Computed values

r²SCAN run on Co₂UPa (Pmma) finished: density = 13.54 g/cm³, decomposition energy ΔEd (compound minus competing phases) = 90 meV atom⁻¹, E_coh = 5.40 eV per atom, N(EF) = 1.12 per eV per atom